Li₄OBr₂ [I4/mmm, tetragonal], +1% equibiaxial strain in (110); AM05; strain energy: 0.713 meV atom⁻¹; average in-plane stress (tensile positive): 0.740 GPa
potassium hexabromoplatinate(IV) [P4/mnc, tetragonal], +1.5% equibiaxial strain in (001); PBEsol; strain energy: 0.567 meV atom⁻¹; average in-plane stress (tensile positive): 0.222 GPa
Ga2TeSe [Ima2], +1.5% biaxial strain in the (001) plane; r²SCAN; strain energy: 1.913 meV atom⁻¹; average in-plane stress (tensile positive): 0.733 GPa
TiPdGe [Pnma], +1% uniaxial strain along [001], other dimensions held; MACE-MPA-0 (machine-learned potential); strain energy: 1.219 meV atom⁻¹; axial stress under uniaxial loading (tensile positive): 2.431 GPa